{"compound": "cubic Laves phase ZrCo2", "method": "r2SCAN+D3", "net spin moment [Bohr magnetons per atom]": 0.67}
{"compound": "LiNiPO4", "space_group": "Pnma", "method": "BEEF-vdW", "remark": "in its own antiferromagnetic order", "net spin moment [Bohr magnetons per atom]": 0.00}
{"compound": "CaMn2O4", "space_group": "Pbcm, #57", "method": "PBEsol", "remark": "in its own antiferromagnetic order", "net spin moment [Bohr magnetons per atom]": 0.00}
{"compound": "spinel cadmium chromium selenide", "space_group": "Fd-3m, #227", "method": "SCAN", "net spin moment [Bohr magnetons per atom]": 0.86, "expt.": "saturation moment per atom 0.771 μB (spinel, 4 K)"}